First-principles data

HSE06 predicts that a native O interstitial (Oᵢ) in monoclinic Ga₂O₃ (net spin 1 μB at charge +1 and 0 μB at charge 0) (remark: such barriers missed their lab check, and real ones can be far lower) has a classical barrier to electron trapping by the defect in charge state +1, from configuration-coordinate curves of 0.15 eV and a nonradiative electron capture barrier in the Marcus approximation, charge state +1 before capture of 0.20 eV.

r2SCAN predicts that a Lu–vacancy defect pair (Lu_Hf–Vac_O) in baddeleyite-type HfO₂ (on the O site with 3 Hf neighbours at a mean 2.08 Å, net spin 1 μB at charge 0 and 0 μB at charge -1) (remark: such barriers missed their lab check, and real ones can be far lower) has a classical barrier to electron trapping by the defect in charge state 0, from configuration-coordinate curves of 0.00 eV and a nonradiative electron capture barrier in the Marcus approximation, charge state 0 before capture of 0.00 eV.

HSE06 gives a F–F defect pair (Fᵢ–Fᵢ) in InGaZnO₄ in P2/m, No. 10 (with its cations ordered, net spin 1 μB at charge -1 and 0 μB at charge -2, in a metastable form at charge -2) (remark: one charge is never the lowest (negative U); such barriers missed their lab check, and real ones can be far lower) a classical barrier to electron trapping by the defect in charge state -1, from configuration-coordinate curves of 0.00 eV, a nonradiative electron capture barrier in the Marcus approximation, charge state -1 before capture of 0.00 eV, a classical barrier for hole capture at charge state -2 (configuration-coordinate diagram) of 0.28 eV and a Marcus hole-capture barrier, q = -2 of 0.11 eV.

r2SCAN gives a C-for-O substitution (C_O) in alpha-Al₂O₃ (net spin 0 μB at charge +2 and 1 μB at charge +1) (remark: it has rearranged away from the named sites; a lower electronic state was found; one charge is never the lowest (negative U); such barriers missed their lab check, and real ones can be far lower) a classical barrier for hole capture at charge state +1 (configuration-coordinate diagram) of 0.00 eV.

HISS predicts that a S–Sn defect pair (S_N–Sn_Ga) in wurtzite GaN (net spin 0 μB at charge +2 and 1 μB at charge +1, in a metastable form at charge +2) (remark: the pair isn't bound at some charges; such barriers missed their lab check, and real ones can be far lower) has a classical barrier for hole capture at charge state +1 (configuration-coordinate diagram) of 2.38 eV.

HISS predicts that an Y-for-Si substitution (Y_Si) in 4H-SiC (on the quasi-cubic site of Si, net spin 1 μB at charge 0 and 0 μB at charge -1) (remark: from an extrapolated curve; such barriers missed their lab check, and real ones can be far lower) has a classical barrier for hole capture at charge state -1 (configuration-coordinate diagram) of 0.15 eV.

HISS gives an In–Pt defect pair (In_Si–Pt_Si) in diamond cubic Si (net spin 0 μB at charge +1 and 1 μB at charge 0) (remark: from an extrapolated curve; such barriers missed their lab check, and real ones can be far lower) a classical barrier to electron trapping by the defect in charge state +1, from configuration-coordinate curves of 0.98 eV.

r2SCAN predicts that an Al–H defect pair (Al_Si–Hᵢ) in β-Si₃N₄ (net spin 0 μB at charge 0 and 1 μB at charge -1, in a metastable form at charge 0) (remark: a lower electronic state was found; one charge is never the lowest (negative U); one vibration describes it poorly; such barriers missed their lab check, and real ones can be far lower) has a classical barrier for hole capture at charge state -1 (configuration-coordinate diagram) of 0.03 eV.

HISS predicts that a S-for-O substitution (S_O) in rutile SnO₂ (net spin 1 μB at charge +5 and 0 μB at charge +4) (remark: one charge is never the lowest (negative U); the same atoms are lower as another defect; it has rearranged away from the named sites; an unsure charge correction; such barriers missed their lab check, and real ones can be far lower) has a classical barrier to electron trapping by the defect in charge state +5, from configuration-coordinate curves of 0.33 eV, a nonradiative electron capture barrier in the Marcus approximation, charge state +5 before capture of 0.24 eV, a classical barrier for hole capture at charge state +4 (configuration-coordinate diagram) of 0.04 eV and a Marcus hole-capture barrier, q = +4 of 0.05 eV.

HISS gives Au on Al's site in wurtzite AlN in P63mc (net spin 2 μB at charge +2 and 3 μB at charge +1) (remark: a lower electronic state was found; one vibration describes it poorly; such barriers missed their lab check, and real ones can be far lower) a classical barrier for hole capture at charge state +1 (configuration-coordinate diagram) of 0.10 eV.

HSE06 gives a C–H defect pair (C_O–Hᵢ) in HfZrO₄ in Pc, No. 7 (on the O site with 1 Hf + 2 Zr neighbours at a mean 2.11 Å, net spin 0 μB at charge +3 and 1 μB at charge +2, in a metastable form at charge +2) (remark: it has rearranged away from the named sites; one charge is never the lowest (negative U); the carrier changes its orbital on the way; the host also self-traps holes; such barriers missed their lab check, and real ones can be far lower) a classical barrier for hole capture at charge state +2 (configuration-coordinate diagram) of 0.07 eV and a Marcus hole-capture barrier, q = +2 of 0.04 eV.

r2SCAN predicts that Si on C's site next to interstitial H in C in Fd-3m (net spin 1 μB at charge 0 and 0 μB at charge -1, in a metastable form at charge -1) (remark: the pair isn't bound at some charges; such barriers missed their lab check, and real ones can be far lower) has a classical barrier to electron trapping by the defect in charge state 0, from configuration-coordinate curves of 1.64 eV and a nonradiative electron capture barrier in the Marcus approximation, charge state 0 before capture of 1.69 eV.

DD-r2SCAN predicts that Cr on Ti's site in rutile TiO2 in P42/mnm (net spin 1 μB at charge +1 and 2 μB at charge 0) (remark: a lower electronic state was found; depends on the cell's size; the host also self-traps holes; such barriers missed their lab check, and real ones can be far lower) has a classical barrier for hole capture at charge state 0 (configuration-coordinate diagram) of 0.01 eV and a Marcus hole-capture barrier, q = 0 of 0.01 eV.